First-principles data

Calculations on the (100) surface of Na2Zn2O3 (P43212) with DFT-r2SCAN yield a surface energy of 0.83 J/m².